Computed values

r2SCAN+rVV10 run on monoclinic Fe₂HfSe₄ (space group C2/m) finished: largest local moment = 3.42 Bohr magnetons, magnetisation μ0M = 0.00 T, energy by which FM order is favored over the best competing order = -63 meV per magnetic atom
r²SCAN run on Mn3InAl5 (space group P4/nmm) finished: largest local moment = 3.58 Bohr magnetons, magnetisation μ0M = 0.31 T, magnitude of the spin polarization at the Fermi level = 29 %, energy by which FM order is favored over the best competing order = -69 meV per magnetic atom
r²SCAN run on rhombohedral ordered HfNbMn₃Ga₀.₅Al₀.₅ (space group R3m) finished: largest local moment = 3.10 Bohr magnetons, magnetisation μ0M = 0.01 T, magnitude of the spin polarization at the Fermi level = 1 %
r2SCAN+rVV10 run on CeScCdH7 (space group C2/m) (remark: the magnetic order is undecided) finished: largest local moment = 0.73 Bohr magnetons, magnetisation μ0M = 0.10 T, magnitude of the spin polarization at the Fermi level = 92 %